Simulation summary

When a Se atom occupying a S lattice site in AsSSbTe₂ (R3m, No. 160) (substitution level 1/7) is calculated with optB86b-vdW (remark: doubtful: it includes the strain energy of another functional's geometry), the substitutional energy is 0.08 eV. We ran r2SCAN+D3(BJ) on MgSn3O4 (Pmm2) and found that its lattice parameter a is 3.780 Å, its b is 7.610 Å and its cell parameter along the c axis is 4.752 Å.